## Co4N (Pm-3m)
SevenNet-l3i5 (machine-learned potential) results
formation energy from the elements: 0.03 eV per atom